First-principles data

Task: estimate the OFR2 result for the calcium iridium nickel phosphide CaIrNiP2 (I-4m2).
Answer: density of states within about 0.2 eV of the Fermi level 0.627 states/eV per atom

Q: What does PBEsol+D3(BJ)+SOC give for Ga4NAs3 (Pmm2) (constrained to the Ga4NP3 lattice)?
A: The density of states within about 0.2 eV of the Fermi level is 0.035 states/eV per atom.